DFT results

Compound  System  Theory  Remark  Result
gas-phase dissociative ionization e⁻ + SiH3(NsBu2) → SiH3⁺ + NsBu2 + 2 e⁻  -  ωB97M-V//ωB97X-D3(BJ)  not checked against measurements  thermochemical threshold energy at 0 K 11.72 eV
InGaZnO4 (amorphous, low density, 5.24 g/cm³)  O atom (bonded to 1 Ga and 2 Zn; 3.61 Å from the defect) at an O vacancy holding two H (charge +2; as one H on metal and a hydroxyl; the missing O was bonded to 1 In, 1 Ga and 1 Zn; nearest metals Ga at 1.6 Å, Zn at 2.0 Å, Zn at 3.0 Å, In at 3.0 Å and In at 3.6 Å)  LAK on r²SCAN geometries  such values missed their lab check; a learned potential made the glass; the sign means little, as η is near 1  quadrupole coupling C_Q of ¹⁷O 4.27 MHz
gaseous Ir(CO)(PMe3)  name: carbonyl(trimethylphosphine)iridium  binary-encounter-Bethe (BEB) theory on Hartree-Fock orbitals with an ωB97M-V threshold  not checked against measurements; Hartree-Fock's electronic state may differ from DFT's  total electron-impact ionization cross section at 8 eV 0.130 Å²; total electron-impact ionization cross section at 10 eV 0.835 Å²; total electron-impact ionization cross section at 12 eV 2.10 Å²; total electron-impact ionization cross section at 15 eV 4.20 Å²; total electron-impact ionization cross section at 20 eV 8.50 Å²; total electron-impact ionization cross section at 30 eV 15.0 Å²
Al(CH3CH(CH2)CH3)(Me-amd)(ads) → Al(CH3CH(CH2)CH3)(ads) + Me-amd(ads) on NiAl(110) (Al/Ni termination)  Me-amd: N,N'-dimethylacetamidinate  harmonic transition-state theory on RPBE//rev-vdW-DF2  the saddle has no imaginary mode on a rigid slab  log10 of the forward rate constant in s⁻¹ (200 °C) 3.0; log10 of the forward rate constant in s⁻¹ (300 °C) 4.5; log10 of the forward rate constant in s⁻¹ (400 °C) 5.5; log10 of the backward rate constant in s⁻¹ (300 °C, per site at unit coverages) 7.4